Simulation summary

* SiH2CH3 adsorbed on Co/Si-terminated CoSi(100) precovered with 3.4 CO per nm², 1.17 nm² cell: RPBE//rev-vdW-DF2 (remark: the same calculation in rev-vdW-DF2 missed its lab check on clean surfaces) formation energy (against CH4(g), SiH4(g) and H2(g)) -0.30 eV, change in adsorption energy from the clean surface (positive if weaker) -0.05 eV
* the product complex of the gas-phase ligand exchange RuH(O)F3 + SiH4 → RuH2(O)F2 + SiH3F, singlet: ωB97X-D3(BJ) (remark: a species has a lower, rearranged form) entropy at 298 K and 1 bar relative to the separated reactants -116.1 J/(mol K)
* B on Ti's site in amorphous Ti35Al15N50, mean over sites: RPBE on r2SCAN geometries (remark: not checked against measurements; a learned potential made the glass; some hops don't start from their lowest state; only 2 sites gave a value; sites were chosen for an easy hop of the host's atom) barrier to hop into a neighbouring Ti vacancy 0.82 eV
* Zn on Hf's site near the interface of amorphous HfO2 on amorphous In3GaZn2O8, 0.9 Å into the amorphous HfO2 from interface 2, at a site bonded to 8 O: HISS (remark: one site in one model; includes a wider rearrangement of the stack; involves a charge at which the stack's own anions bond to each other; the same calculation in HSE06 missed its lab check) effective correlation energy U (charge 0) 1.18 eV, effective correlation energy U (charge -1) -0.48 eV
* reaction SiH3N(CH3)2* → N(CH3)2* + SiH3* on Ni-terminated δ-Ni2Si(100) (axes b < a < c) precovered with 22.9 Ni per nm², in-plane cell area 1.05 nm²: harmonic transition-state theory on optB88-vdW//rev-vdW-DF2 (remark: the same calculation in rev-vdW-DF2 missed its lab check on clean surfaces' barriers; a pose with a barely broken bond is lower; an adsorbed state may be short-lived; it may split as it lands; may be too fast, as any rise to the separated fragments isn't counted) log10 of the forward rate constant in s⁻¹ (200 °C) 1.1, log10 of the forward rate constant in s⁻¹ (300 °C) 3.1, log10 of the forward rate constant in s⁻¹ (400 °C) 4.5
* Si2N2O (space group #36), complex formed by carbon on the nitrogen site and carbon on the nitrogen site, charge 0, spin 1, about C1 symmetry, nucleus: O with 2 Si at 1.62 Å, 2.77 Å from the atom with the most spin: HSE06 principal ¹⁷O hyperfine value (smallest in size) -10.6 MHz, principal ¹⁷O hyperfine value (middle in size) -13.0 MHz, principal ¹⁷O hyperfine value (largest in size) -15.4 MHz, core-polarization part of the isotropic ¹⁷O hyperfine coupling 1.48 MHz
* Pca2₁ HfO2 with La on 3.12% and V on 3.12% of the cation sites, cell and ions relaxed to zero stress, single Hf30LaVO64 SQS cell, single-domain state, 1 along the long axis, 3 along P measured from the fluorite phase: LDA (remark: not checked against measurements) piezoelectric constant d33 -4.3 pm/V, piezoelectric constant d31 -9.6 pm/V, piezoelectric constant d32 -2.9 pm/V, piezoelectric constant d15 -6.3 pm/V, piezoelectric constant d24 5.7 pm/V, piezoelectric constant d33,f of a clamped film (along c) -7.07 pm/V
* Sn at the Ru(0001)/TiN(111) coincidence interface with Ti-terminated TiN, 1.01 nm² of interface per solute atom, surface cell ratio 16:13, relative rotation 13.9°, residual TiN strain 0.3% / 0.3%: r2SCAN (remark: this method missed its lab check; an idealized interface, with no sites tried inside the TiN; the conductor would break within itself first) Rice-Wang change in the work of separation per solute atom (negative if embrittling) (solute on the TiN fracture surface) -0.94 eV, change in the work of separation per area (solute on the TiN fracture surface) -0.15 J/m²
* InP, interstitial calcium diffusion, path: the lowest for long-range travel, charge +2: HSE06 migration barrier 1.39 eV
* amorphous In-Ga-Zn-O (In:Ga:Zn = 3:1:1), Ga atom (bonded to 5 O; to 4 O without the defect; 2.74 Å from the defect) at interstitial H (charge -1; as a hydroxyl; nearest metals Ga at 2.5 Å, In at 2.7 Å, Ga at 2.7 Å, In at 2.9 Å and Ga at 3.1 Å): LAK on r2SCAN geometries (remark: such values missed their lab check; a learned potential made the glass; it may ionize in a larger cell; metals trap two of the electrons, and in HSE06 such forms are almost never as stable as charge +1; includes a lasting rearrangement of the glass) quadrupole coupling C_Q of ⁷¹Ga 19.5 MHz
* AlN, complex formed by carbon on the nitrogen site and silicon on the aluminum site, charge +1, spin 1/2, about Cs symmetry, nucleus: C with 1 Si at 1.82 Å and 3 Al at 1.99 to 2.11 Å, part of the defect and with the most spin: r2SCAN on HSE06 geometries net spin on the atom (in its Voronoi cell) 0.589 electrons
* a-InGaZnO4 (6.9 OH/nm²), band of the bend of OH bonded to two Zn (the lower in wavenumber of 2 such; one mode per cell) at the reacting site after the step O-H* + O-AlMe2* → (O)2AlMe* + CH4 (earlier: AlMe3 monomer binds at O-H and loses Me as CH4), in-plane cell area of 1.2 nm²: rev-vdW-DF2 (remark: such values missed their lab check in r2SCAN+rVV10; one small patch, and a learned potential made the glass; the product may have lower forms) harmonic wavenumber 780 cm-1
* amorphous Ga-Zn oxide (Ga:Zn = 1:1), O atom (bonded to 2 Ga and 2 Zn at 1.89 to 2.16 Å), defect-free, quenched sample 5: r2SCAN with semicore states (remark: such values missed their lab check; a learned potential made the glass) quadrupole coupling C_Q of ¹⁷O -3.61 MHz
* Si2CN4 (space group #41), iron on the silicon site, Δμ_Fe = -0.31 eV, Δμ_Si = -2.98 eV, relative to the elemental phases: r2SCAN with HSE06 band edges (remark: the host itself is unstable; the chemical potentials are unsure; not checked against measurements) formation energy with Fermi level at valence band top (charge +2) 1.61 eV, formation energy with Fermi level at valence band top (charge +1) 1.60 eV, formation energy with Fermi level at valence band top (charge 0) 2.29 eV, formation energy with Fermi level at valence band top (charge -1) 3.71 eV, formation energy with Fermi level at valence band top (charge -2) 7.90 eV, formation energy with Fermi level in mid gap 0.82 eV
* Cu_Ru at the Σ7 (321)[-111] STGB in CsCl-type RuAl, solute concentration per unit boundary area: 1.0 nm⁻²: r2SCAN shortest Cu-Al distance 2.44 Å, shortest Cu-Ru distance 2.72 Å, Bader charge of the Cu solute -1.20 e, expansion normal to the boundary, relative to the clean one -0.03 Å
* single fluorine adatom on a free-standing 2H-WSe2 monolayer compressed biaxially by 2%: rev-vdW-DF2 (remark: a carrier spreads over the cell; its spin or shape changed in this method; not checked against measurements) formation energy when neutral (from F2 gas) -0.80 eV
* non-crystalline In-Ga oxide of metal composition In:Ga = 3:1, In atom (bonded to 5 O; 3.21 Å from the defect) at interstitial H (charge -1; as H on metal; nearest metals In at 1.8 Å, In at 1.9 Å, In at 2.9 Å, In at 3.2 Å and In at 3.3 Å): LAK on r2SCAN geometries (remark: such values missed their lab check, which had only other elements; a learned potential made the glass; usually not the lowest form at this charge) quadrupole coupling C_Q of ¹¹⁵In 254 MHz
* stibnite Sb2S3, niobium on the antimony site, at the 4c position, 5 × S at ⟨d⟩ = 2.70 Å: HSE06 (remark: a further charge may be stable) highest stable charge 2 e
* N vacancy plus H close to the interface between Al2O3 and the (0001) face of GaN, depth 0.9 Å in the GaN, N-polar (000-1) face against Al2O3, interface 2: HSE06 (remark: one site in one model; the passivant doesn't stay bonded at the defect) net spin moment (charge state +2) 0.00 μB, length of the H atom's shortest bond, to N (charge state +2) 1.020 Å, intrinsic atomic orbital (IAO) charge of the H atom (charge state +2) 0.29 e
* elementary step Si3H8* → SiH3SiH2* + SiH3* on NiSi(111) (Ni/Si termination) precovered with 6.9 Cl per nm², in-plane cell area 1.16 nm²: harmonic transition-state theory on RPBE//rev-vdW-DF2 (remark: an adsorbed state may be short-lived; the reactant is unbound in this method, so this means little) log10 of the forward rate constant in s⁻¹ (200 °C) -15.8, log10 of the forward rate constant in s⁻¹ (300 °C) -11.1, log10 of the forward rate constant in s⁻¹ (400 °C) -7.7
* HfO2 on InGa3Zn2O8 (both amorphous), O vacancy with added N (charge +4; spin moment 1 μB; at the interface; nearest its centre are N at 0.0 Å, O at 1.3 Å and O at 1.4 Å) in a stack: PBEsol on HSE06 geometries (remark: atoms' shifts narrowly missed their lab check; one small model of the interface; includes a wider rearrangement of the stack; atoms move off their sites) initial-state O 1s binding-energy shift caused by the defect (one atom 3.0 Å from the defect's centre, the higher in value of 2 sorts there) 0.33 eV, initial-state Hf 4f binding-energy shift caused by the defect (one atom 3.4 Å from the defect's centre) -0.04 eV, initial-state O 1s binding-energy shift caused by the defect (one atom 3.6 Å from the defect's centre) 0.49 eV, initial-state Ga 2p binding-energy shift caused by the defect (one atom 3.7 Å from the defect's centre) 0.59 eV
* aqueous cleavage of the B-O bond of B(OH)F-OSi(OH)3 (a cluster model of borosilicate glass) by F⁻ with NH4⁺, 3 additional explicit water molecules, 1 M preassociated etchant, associative pathway: r2SCAN-D4/SMD//B3LYP-D4 (remark: this method missed its lab check; in ωB97M-V/SMD it lies below a neighboring minimum, so is no barrier from that side) Gibbs energy of the first transition state relative to the separated reactants (B-F forms, 25 °C) 2.3 kJ/mol, Gibbs energy of the second transition state relative to the separated reactants (H transfer, 25 °C) 16.4 kJ/mol
* pseudomorphic Al0.25Ga0.75N on GaN(0001), N atom (bonded to 4 Ga at 1.94 to 1.96 Å; 3.2 Å from the defect's centre; 3.5 Å into the GaN from the interface at the N face (000-1) of GaN) at an N vacancy (charge 0; spin moment 1 μB; 3.6 Å into the GaN from the interface at the N face (000-1) of GaN) in a stack: HSE06 (remark: one small model of the interface; the alloy is an ordered stand-in) intrinsic-atomic-orbital (IAO) charge of N (ground state) -0.85 e
* monoclinic ZrO2 (space group #14), complex formed by titanium on the zirconium site and a vacant oxygen site, charge state -1, total spin 1/2, O site with CN = 3 (avg. O–Zr 2.09 Å), point group ≈ C1: r2SCAN on HSE06 geometries net spin on all the O atoms 0.07 electrons, net spin on all the Ti atoms 1.06 electrons, net spin on all the Zr atoms -0.13 electrons
* inverse spinel Zn2SnO4 (space group #91), selenium on the oxygen site, 8d site, nearest neighbors 3 Zn + 1 Sn, mean bond length 2.04 Å, Δμ = 0 relative to the pure elements: r2SCAN with HSE06 band edges (remark: not checked against measurements) formation energy with Fermi level in mid gap 3.75 eV, most stable charge with Fermi level in mid gap 0.00 e
* SiHCl3(a) → SiCl3(a) + H(a) on Si-terminated t-MoSi2(112) predosed to a coverage of 16.9 F atoms/nm², in-plane cell area 1.24 nm²: harmonic transition-state theory on optB88-vdW//rev-vdW-DF2 (remark: the same calculation in rev-vdW-DF2 missed its lab check on clean surfaces' barriers; the surface itself rearranges; the layer has a lower arrangement that the search missed; the layer rearranges into a higher form than its reference, and a lower one may exist; may include a further rebuilding of the surface; further bonds break past the saddle) log10 of the forward rate constant in s⁻¹ (200 °C) -23.1, log10 of the forward rate constant in s⁻¹ (300 °C) -16.9, log10 of the forward rate constant in s⁻¹ (400 °C) -12.6
* gas-phase ligand-exchange reaction ZrH3Cl + BH3 → ZrH4 + BH2Cl: collision-limit rate theory on ωB97M-V//ωB97X-D3(BJ) (remark: not checked against measurements; no saddle was found, and the real rate may be far lower; the pair may be trapped as a complex) log10 of an upper bound on the reaction probability per collision (100 °C, high-pressure limit) -17.5, log10 of an upper bound on the reaction probability per collision (200 °C, high-pressure limit) -13.8, log10 of an upper bound on the reaction probability per collision (300 °C, high-pressure limit) -11.5, log10 of an upper bound on the reaction probability per collision (400 °C, high-pressure limit) -9.8
* MgO, platinum on the magnesium site, charge 0, spin 1, about Oh symmetry, nucleus: Mg with 6 O at 2.10 to 2.12 Å, 2.99 Å from the atom with the most spin, mean of 12 alike: PBEsol on HSE06 geometries (remark: the isotropic part lacks core polarization) isotropic ²⁵Mg hyperfine coupling a 0.40 MHz, axial ²⁵Mg hyperfine coupling b (A∥ = a + 2b) -0.12 MHz
* the reaction Ir(EtCp)(chd)* + O* → Ir(chd)* + cyclo[C(CH2CH3)(O)CHCHCHCH]* on Ir(211), chd: 1,3-cyclohexadiene: harmonic transition-state theory on optB88-vdW//rev-vdW-DF2 (remark: the same calculation in rev-vdW-DF2 missed its lab check on barriers; an adsorbate's ring lies on the surface, and has nearly left its metal; a much lower path may exist; only an estimate, as no saddle converged) log10 of the forward rate constant in s⁻¹ (200 °C, per site at unit coverages) -27.4, log10 of the forward rate constant in s⁻¹ (300 °C, per site at unit coverages) -20.4, log10 of the forward rate constant in s⁻¹ (400 °C, per site at unit coverages) -15.4
* CH3CHCHC(CH3)O adsorbed on Al/Cu-terminated η2-CuAl(001) (axes b < c < a): r2SCAN+rVV10//rev-vdW-DF2 (remark: the same calculation in rev-vdW-DF2 missed its lab check) adsorption energy (negative if bound) -2.99 eV, formation energy (against CH4(g), H2O(g) and H2(g)) 3.09 eV
* AlMe2(OiPr) adsorbed on hydroxylated β-Ga2O3(010), with 5.8 terminal OH and 5.8 bridging OH per nm², molecular adsorbate, areal density 0.73 nm⁻²: HSE06-D3//r2SCAN+rVV10 (remark: not checked against measurements; counts from the monomer, though the vapour can be largely dimers; a bond of the surface opens) adsorption energy (negative if bound) -2.10 eV
* amorphous In-Zn oxide (In:Zn = 1:2), O atom (bonded to 1 In and 3 Zn; 3.56 Å from the defect) at interstitial H (charge -1; as a hydroxyl; nearest metals Zn at 2.5 Å, Zn at 2.7 Å, In at 2.8 Å, Zn at 2.8 Å and In at 3.1 Å): r2SCAN (remark: such values missed their lab check; a learned potential made the glass; it may ionize in a larger cell; metals trap two of the electrons, and in HSE06 such forms are almost never as stable as charge +1; includes a lasting rearrangement of the glass; the sign means little, as η is near 1) quadrupole coupling C_Q of ¹⁷O -2.88 MHz, field-gradient asymmetry η 0.92